Relaxed structures from a DFT study of Be on Zr's site in ZrN (Fm-3m)

They can include metastable forms and reference structures, such as a clean host or a free molecule. Learned potentials proposed many of the starting structures, and made any amorphous part.

A periodic cell (BeN64Zr63), relaxed in PBEsol:
128
Lattice="0 9.1045 9.1045 9.1045 0 9.1045 9.1045 9.1045 0" pbc="T T T"
Zr 2.299 2.3 0.021
Zr 6.862 6.869 0.024
Zr 9.077 6.866 2.237
Zr 6.865 9.082 2.239
N 2.272 2.276 2.277
N 4.551 4.555 2.272
Zr 6.83 4.573 2.274
Zr 4.57 6.83 2.272
N 6.823 6.827 2.279
N 9.1 9.103 2.345
Zr 11.328 9.086 2.256
Zr 9.081 11.335 2.255
Zr 2.269 2.269 4.528
Zr 6.827 6.834 4.533
N 9.099 6.839 4.548
N 6.835 9.103 4.548
N 11.371 9.104 4.545
N 9.1 11.375 4.546
N 4.546 2.272 4.556
N 2.268 4.549 4.556
Zr 4.526 4.531 4.575
N 6.83 4.555 4.551
N 4.551 6.833 4.551
Zr 9.121 9.124 4.617
Zr 13.635 9.124 4.57
Zr 9.121 13.64 4.57
Zr 4.574 2.273 6.835
N 6.825 2.276 6.83
Zr 9.08 2.303 6.805
N 4.546 4.55 6.834
Zr 2.266 4.577 6.833
Zr 6.828 4.567 6.832
N 9.103 4.558 6.829
Zr 11.379 4.577 6.824
N 2.272 6.828 6.83
Zr 4.565 6.829 6.834
N 6.816 6.82 6.825
Zr 9.078 6.814 6.845
N 11.385 6.823 6.821
Zr 2.297 9.084 6.803
N 4.555 9.107 6.829
Zr 6.814 9.083 6.843
Zr 11.366 9.085 6.838
N 13.661 9.104 6.835
Zr 4.574 11.386 6.826
N 6.819 11.389 6.821
Zr 9.081 11.373 6.839
N 11.386 11.39 6.82
N 9.1 13.665 6.835
N 9.089 9.092 6.851
Zr 15.952 9.086 6.876
Zr 9.081 15.953 6.878
N 9.137 2.108 9.069
N 6.832 4.531 9.105
Zr 9.124 4.531 9.083
N 11.377 4.558 9.103
N 4.526 6.835 9.105
Zr 6.815 6.822 9.129
N 9.09 6.821 9.116
Zr 11.363 6.818 9.127
N 13.659 6.839 9.107
N 2.103 9.141 9.069
Zr 4.526 9.127 9.083
N 6.818 9.094 9.116
Zr 9.118 9.121 9.089
N 11.356 9.092 9.118
Zr 13.589 9.124 9.086
N 15.862 9.103 9.107
Zr 15.949 11.331 9.125
N 4.555 11.381 9.103
Zr 6.811 11.364 9.127
N 9.088 11.359 9.118
Zr 11.369 11.369 9.125
N 13.661 11.374 9.106
Zr 9.121 13.593 9.086
Zr 13.635 13.64 9.086
N 6.835 13.661 9.107
N 11.371 13.664 9.106
N 9.1 15.865 9.107
Zr 11.331 15.956 9.124
N 9.102 4.53 11.375
Zr 6.833 4.563 11.376
Zr 11.372 4.567 11.381
Zr 4.56 6.833 11.374
N 6.813 6.817 11.393
Zr 9.076 6.818 11.389
N 11.381 6.82 11.39
N 4.527 9.105 11.374
Zr 6.818 9.081 11.391
N 9.09 9.094 11.389
Zr 11.361 9.083 11.395
N 13.658 9.103 11.371
Zr 4.564 11.379 11.379
N 6.816 11.384 11.39
Zr 9.078 11.368 11.393
N 11.385 11.389 11.387
Zr 13.681 11.378 11.373
N 15.932 11.372 11.379
N 9.099 13.662 11.371
Zr 11.371 13.683 11.375
N 13.652 13.656 11.373
N 11.369 15.936 11.379
Zr 6.83 6.837 13.647
Zr 11.375 6.832 13.642
Zr 6.825 11.375 13.642
Zr 11.382 11.383 13.633
Zr 15.936 11.374 13.631
Zr 11.374 15.942 13.631
N 9.102 6.836 13.68
N 6.831 9.105 13.68
Zr 9.124 9.127 13.679
N 11.378 9.107 13.651
Zr 13.633 9.125 13.677
N 9.103 11.381 13.652
N 13.658 11.38 13.653
Zr 9.122 13.637 13.677
Zr 13.636 13.64 13.674
N 11.376 13.661 13.653
N 15.938 13.655 13.659
N 13.652 15.941 13.659
N 11.39 11.394 15.921
N 13.657 13.661 15.934
Zr 15.938 13.683 15.937
Zr 13.681 15.939 15.939
N 15.932 15.936 15.942
N 9.137 9.141 16.102
Be 9.541 9.546 17.769
Zr 13.633 13.637 18.189
